Task: estimate the r2SCAN on r2SCAN+rVV10 geometries result for a C atom (in C4H12HfN2; bonded to 3 H and N; one of 4 alike) of the adsorbed product of the step O-H* + O-Hf(NMe2)3* → (O)2Hf(NMe2)2* + HNMe2 (earlier: Hf(NMe2)4 binds at O-H and loses NMe2 as HNMe2) on HfO2 (amorphous, 6.7 surface OH per nm²) (coverage 0.84 × 10¹⁴ cm⁻²) (remark: one small patch, and a learned potential made the glass; the product may have lower forms).
Answer: ground-state Bader charge of C 0.36 e, final-state partial charge on C from Bader analysis, including the charge of the core hole -0.78 e, increase in the adsorbate's Bader electron population with the core hole (an overestimate of the charge transfer) 0.16 and initial-state ΔBE(C 1s) range across like atoms (max − min) 0.12 eV

Task: estimate the HSE06 hybrid DFT result for a near-interfacial V_O center in the SiO2 (amorphous)/β-Ga2O3(-201) stack (at a depth of 5.7 Å in amorphous SiO2 from interface 1, 2-fold coordinated by Si) (remark: one site in one model; a metastable level; this method missed its lab check; includes rebonding).
Answer: vertical level above valence band of β-Ga2O3 (charge +1 to 0) 3.22 eV, Franck-Condon shift in the final state of the +1 → 0 charge transition 2.36 eV and total mass-weighted displacement, +1/0 3.7 amu^½ Å

Task: estimate the HSE06 hybrid DFT result for a B-on-N antisite paired with a N-on-B antisite (B(N)–N(B)) in hexagonal BN (at the measured lattice, charge 0, C1 but nearly Cs symmetry, local vibrational mode: the only one, shared by the defect's B and N).
Answer: ω_harm (96-site cell, 1 k-point) 1723 cm-1

Task: estimate the r2SCAN ΔSCF result for an O atom (neighbours In at 2.06 Å (which has 4 O), In at 2.10 Å (6 O), In at 2.23 Å (5 O); 2.81 Å from the defect) at interstitial H (charge -1; as H on metal; nearest metals Zn at 1.6 Å, In at 1.9 Å, Ga at 3.4 Å, Zn at 3.5 Å and Zn at 3.5 Å) in amorphous 2:1:2 indium-gallium-zinc oxide (remark: not checked against measurements; a learned potential made the glass; usually not the lowest form at this charge; without the cell's charged background, about 0.2 eV higher per unit of positive charge).
Answer: O 1s core-level shift (CLS) from the mean O binding energy in the pristine film -0.81 eV